Cu₂Sr₄O₇ (P2₁/c), neutral O-site vacancy, O-rich; r²SCAN+rVV10; ΔE_f 1.45 eV
Ir₇Mn (Fm-3m); r2SCAN; net magnetic moment μ 0.00 Bohr magnetons per atom